At the r2SCAN ΔSCF on r2SCAN+rVV10 geometries level, a C atom (in C2H3O2; bonded to 2 O and C) of the adsorbed product of the step OH* + AcOH → OAc* + H2O on rutile SnO<sub>2</sub>(110) hydroxylated to 4.7 terminal OH and 4.7 bridging OH per nm² (coverage 0.78 per nm²) (remark: not checked against measurements; the product may have lower forms) shows a BE(C 1s) − BE(C 1s, C bonded to 2 O and C in AcOH gas) of -1.29 eV, a C 1s BE shift due to initial-state effects (ref. C bound to 2 O and C in AcOH vapour) of 0.39 eV and a ΔBE_final-state(C 1s) vs. C bonded to 2 O and C in AcOH(g) of -1.68 eV.
At the HSE06 ΔSCF on r2SCAN geometries level, the carbon–niobium complex (CO–NbHf) in m-hafnium dioxide (charge +3, on the O site with 3 Hf at 2.04 to 2.14 Å, atom: C with 2 O at 1.50 Å, 1 Nb at 2.02 Å and 2 Hf at 2.38 to 2.79 Å, part of the defect) (remark: such values missed their lab check) shows a C 1s core-level shift with respect to the carbon interstitial in the +4 charge state of -5.60 eV.
According to PBEsol ΔSCF on r2SCAN+rVV10 geometries, a C atom (bonded to F and 2 C, and to N of the surface) of intact adsorbed hexafluorobutadiene on beta-Si<sub>3</sub>N<sub>4</sub> (0001) (clean surface) (coverage 0.67 per nm²) (remark: not checked against measurements; the surface is metastable, as it has a lower form; at best metastable, as a reacted form is lower) has a C 1s core-level shift (CLS) vs. C bonded to 2 C and F in gas-phase C<sub>4</sub>F<sub>6</sub> of 0.67 eV.
At the PBEsol ΔSCF on r2SCAN+rVV10 geometries level, a C atom (in C4H9S; bonded to 2 H and 2 C; one of 2 alike) of reacted BuSH (split into C4H9S (on Ru) and H (on Ru)) on adsorbate-free Ru(0001) (coverage 0.99 per nm²) (remark: not checked against measurements; other products may be lower) shows a core-level C 1s binding-energy shift (relative to C bonded to 2 H and 2 C in gaseous BuSH, the lower in binding energy of 2 such, after adding the adsorbate-free surface's work function) of -1.12 eV.
At the HSE06 ΔSCF on r2SCAN+rVV10 geometries level, a C atom (in CH3; bonded to 3 H, and to Si of the surface) of reacted Hf(MeCp)2Me(OMe) (split into C13H17ClHfO (with Cl from the slab, with no bond to the surface) and CH3 (on Si)) on dimerized Si(100) (2×1) with a monolayer of Cl, one on each dimer atom (coverage 0.42 per nm²) (remark: not checked against measurements; other products may be lower) shows a core-level C 1s binding-energy shift (relative to C bonded to 3 H and Hf in gaseous Hf(MeCp)2Me(OMe)) of 0.80 eV.
At the RPBE ΔSCF on r2SCAN+rVV10 geometries level, a C atom (bonded to H and 2 C, and to 2 Mo of the surface; one of 2 alike) of intact adsorbed CpH on adsorbate-free Mo(110) (coverage 0.89 per nm²) (remark: not checked against measurements) shows a core-level C 1s binding-energy shift (relative to C bonded to H and 2 C in gaseous CpH, C-C 1.35 to 1.49 Å, after adding the adsorbate-free surface's work function) of -1.16 eV.
At the PBEsol ΔSCF on r2SCAN+rVV10 geometries level, a C atom (in C2H6Al; bonded to 3 H and Al; one of 2 alike) of the adsorbed product of the step N-H* + AlMe3 → N-AlMe2* + CH4 on TiN(111), with a full layer of NH in the places of the next N (coverage 1.08 per nm²) (remark: not checked against measurements; an idealized termination; the product may have lower forms; the hole is probably overscreened in this small cell) shows a vacuum-referenced C 1s BE shift (adsorbate-free substrate's work function added) from the vapor-phase AlMe3 value for C with bonds to 3 H and Al of -3.03 eV.
According to r2SCAN ΔSCF on r2SCAN+rVV10 geometries, a C atom (bonded to H, C and Co, and to Si of the surface) of intact adsorbed dicobalt hexacarbonyl tert-butylacetylene on clean (010) face of orthorhombic NiSi (Pnma, shortest axis b) (coverage 0.44 per nm²) (remark: not checked against measurements; the thin slab distorts; the surface is metastable, as it has a lower form; partly dissociated, with a bond stretched by over 18%; a bond of the surface opens) has a core-level C 1s binding-energy shift (relative to C bonded to H, C and 2 Co in gaseous CCTBA, after adding the adsorbate-free surface's work function) of -2.56 eV, an initial-state part of the C 1s shift (relative to C bonded to H, C and 2 Co in gaseous CCTBA, after adding the adsorbate-free surface's work function) of -0.67 eV and a final-state (screening) part of the C 1s shift (relative to C bonded to H, C and 2 Co in gaseous CCTBA, after adding the adsorbate-free surface's work function) of -1.89 eV.
According to PBEsol ΔSCF on r2SCAN+rVV10 geometries, a C atom (in a molecule with no bond to the surface; bonded to 3 H and C; 3.5 Å above the adsorbate-free surface's top heavy atom; one of 2 alike) of intact adsorbed (3-aminopropyl)triethoxysilane on a-SiO<sub>2</sub> (4.1 Si-CH<sub>3</sub>/nm²) (coverage 0.69 per nm²) (remark: not checked against measurements; one small patch, and a learned potential made the glass) has a core-level C 1s binding-energy shift (relative to C bonded to 3 H and C in gaseous APTES) of -0.24 eV.
At the HSE06 ΔSCF level, a C atom (bonded to 1 C at 1.65 Å and 3 Si at 1.91 to 1.95 Å; bonded to the added C; 5.5 Å into the 4H-SiC from the interface) at C on Si's site (charge 0; 6.8 Å into the 4H-SiC from the interface) in a stack of nitrided SiO<sub>2</sub>/4H-SiC(11-20) (remark: atoms' shifts narrowly missed their lab check; one small model of the interface) shows a C 1s binding energy shift with respect to the average in the interior of defect-free 4H-SiC of 0.67 eV.
According to PBEsol ΔSCF on r2SCAN+rVV10 geometries, a C atom (in C2H6In; bonded to 3 H and In; one of 2 alike) of the adsorbed product of the step O-H* + InMe3 → O-InMe2* + CH4 on germanium (100) surface (2×1) whose dimers each carry one hydrogen atom and one OH group, with all the groups on the same side of the row (coverage 0.78 per nm²) (remark: not checked against measurements; the product may have lower forms) has an E<sub>B</sub>(C 1s) − E<sub>B</sub>(C 1s, C bonded to 3 H and In in gas-phase InMe3) of -0.98 eV.
According to r2SCAN ΔSCF on r2SCAN+rVV10 geometries, a C atom (bonded to H, 2 C and Ru; C-C 1.42 to 1.44 Å, C-Ru 2.24 Å; one of 5 alike) of intact adsorbed RuCp2 on bare Ir(111) (coverage 0.98 per nm²) (remark: not checked against measurements; partly dissociated, with a bond stretched by over 18%; at best metastable, as a reacted form is lower; a charge-transfer final state, so the main line may lie higher) has a work-function-corrected C 1s BE shift (adsorbate-free surface Φ added) relative to C bonded to H, 2 C and Ru in gas-phase Ru(C5H5)2 of 0.04 eV and a final-state (screening) part of the C 1s shift (relative to C bonded to H, 2 C and Ru in gaseous RuCp2, after adding the adsorbate-free surface's work function) of -2.15 eV.
At the HSE06 ΔSCF on r2SCAN+rVV10 geometries level, a C atom (bonded to N and 2 C; one of 2 alike) of intact adsorbed benzotriazole on amorphous Al2O3 with 7.2 OH per nm² (coverage 0.90 per nm²) (remark: not checked against measurements; one small patch, and a learned potential made the glass; the surface is metastable, as it has a lower form) shows a core-level C 1s binding-energy shift (relative to C bonded to N and 2 C in gaseous benzotriazole, a mean over 2 such atoms) of -0.13 eV.
According to r2SCAN ΔSCF on r2SCAN+rVV10 geometries, a C atom (in C2H6Ga; bonded to 3 H and Ga, and to Al of the surface) of reacted GaMe3 (split into C2H6Ga (on Al and F) and CH3 (on Al)) on AlN(0001), with three F for every four top Al atoms (coverage 1.00 per nm²) (remark: not checked against measurements; the slab has an unscreened polarization field; other products may be lower) has a C 1s core-level shift relative to C bonded to 3 H and Ga in gas-phase GaMe3 of 0.89 eV, an initial-state effect on the C 1s BE shift relative to the C atom bonded to 3 H and Ga in GaMe3 vapor of 2.34 eV and a final-state (screening) contribution to the C 1s core-level shift relative to C bonded to 3 H and Ga in gaseous GaMe3 of -1.45 eV.
According to r2SCAN ΔSCF on r2SCAN+rVV10 geometries, a C atom (in C2H5O; bonded to 3 H and C) of reacted EtOH (split into C2H5O (on Y) and H (on O)) on hydroxylated bixbyite Y<sub>2</sub>O<sub>3</sub>(111) surface with 3.1 bridging OH groups per nm² (coverage 0.52 per nm²) (remark: not checked against measurements; other products may be lower) has a C 1s CLS vs. C bonded to 3 H and C in gas-phase ethanol of -1.69 eV, an initial-state part of the C 1s shift (relative to C bonded to 3 H and C in gaseous EtOH) of -0.14 eV and a final-state (screening) part of the C 1s shift (relative to C bonded to 3 H and C in gaseous EtOH) of -1.55 eV.
According to CCSD(T) with a fixed core hole on r2SCAN+rVV10 geometries, a C atom (bonded to 2 H and 2 C; one of 2 alike) of gaseous pyrrolidine (isolated molecule) has a C 1s binding energy shift relative to C bonded to 4 H in gas-phase CH<sub>4</sub> of -0.40 eV.